Calculations on Al₇Ag₂Ca₃ (R3̄m) with r²SCAN yield a highest phonon frequency ω_max of 365 1/cm, a phonon band centre of 189 1/cm, a Debye temperature from the first moment of the phonon density of states of 363 K, a largest gap in the phonon spectrum of 0 1/cm, an E_ZPE of 35.2 meV/atom and a specific heat at constant volume at 298 K of 0.528 kJ/(kg K).

Calculations on Zn2TiO4 (P4322) with r²SCAN yield a highest phonon frequency ω_max of 721 1/cm, a frequency of the highest longitudinal optical (LO) mode at the Γ point of 721 1/cm, a phonon band centre of 340 1/cm, a Debye temperature from the first moment of the phonon density of states of 653 K, a largest gap in the phonon spectrum of 10 1/cm and an E_ZPE of 63.3 meV/atom.